DFT results

β-copper(II) selenide by HSE12s → density of states within about 0.4 eV of the Fermi energy 0.303 states/eV per atom
NbW3Se7Te (P3m1), Ta at the W position (site 1 of 3), 1 in 9 by rVV10 → density of states within about 0.4 eV of the Fermi energy 0.392 states/eV per atom
palladium silicide Pd3Si (I-4) by DFT (PBEsol) → density of states within about 0.4 eV of the Fermi energy 0.426 states/eV per atom, G_Hill 38.49 GPa, isotropic Young's modulus in the Voigt–Reuss–Hill (VRH) scheme 108.5 GPa, elastic stiffness c11 228.0 GPa, elastic stiffness c12 201.5 GPa, elastic stiffness c13 169.1 GPa
HfTaB4 (P6/mmm) by LDA+SOC (remark: doubtful) → density of states within about 0.4 eV of the Fermi energy 0.238 states/eV per atom
kusachiite (copper bismuth oxide), Ni at the Bi position, 1 in 8 by WC (remark: not the ground state) → density of states within about 0.4 eV of the Fermi energy 0.326 states/eV per atom, spin polarization near the Fermi level -8.97 %, total spin moment ms of the cell 0.990 Bohr magnetons, maximum local spin moment 1.413 Bohr magnetons
Mg5Y3 intermetallic (Cmmm) by r2SCAN+SOC → density of states within about 0.4 eV of the Fermi energy 0.765 states/eV per atom
scandium monosulfide(11-20) surface (P63/mmc), 3.6 Å film by BEEF-vdW → density of states within about 0.4 eV of the Fermi energy 0.655 states/eV per atom
TiMoSi3C5 (P3m1), Nb at the Ti position, 1 in 4 by DFT (PBEsol) → density of states within about 0.4 eV of the Fermi energy 0.358 states/eV per atom